First-principles data

- C4H20Cl6Ir2O6 (P-1, no. 2), +1.6% biaxial strain in the (001) plane: rVV10 cell volume per atom 11.3 Å3/atom
- AuPt2Sr6 (P-31m, no. 162), -2.4% biaxial strain in the (0001) plane: MS-PBEl cell volume per atom 39.1 Å3/atom
- ZnCdBeSe3 (Imm2, no. 44), -3.6% uniaxial strain along [010]: MACE-MPA-0 (machine-learned potential) cell volume per atom 22.9 Å3/atom
- CoB4O7 (Cmcm), no spin: DFT (PBEsol) cell volume per atom 7.2 Å3/atom
- GaZnCo2Pt2Hf2 (P-4m2, no. 115), at 4.5 GPa: MACE-MPA-0 (machine-learned potential) cell volume per atom 14.8 Å3/atom
- C4Br6 (C2/m, no. 12): DFT-LDA cell volume per atom 28.5 Å3/atom
- Ni2IrTa (P4/mmm, no. 123): BLYP cell volume per atom 13.9 Å3/atom
- PdNi5Ge3 (Amm2, no. 38): HSE06 hybrid DFT (remark: doubtful: it relaxed to a cell whose proportions differ from the given one's by over 8%) cell volume per atom 12.3 Å3/atom
- Ga4Sb3As7 (R3, no. 146): DFT (PBEsol) cell volume per atom 25.6 Å3/atom
- C10H8As3O6V (C2, no. 5): HSE06+D3 (remark: doubtful: it relaxed to a cell whose proportions differ from the given one's by over 8%) cell volume per atom 13.4 Å3/atom
- Al5CoIr4 (P4/mmm, no. 123), -1.2% biaxial strain in the (001) plane: DFT (PBEsol) cell volume per atom 12.8 Å3/atom
- PbIrBa (P4/nmm, no. 129), at 2 GPa: PET-OMat-S (machine-learned potential) cell volume per atom 28.9 Å3/atom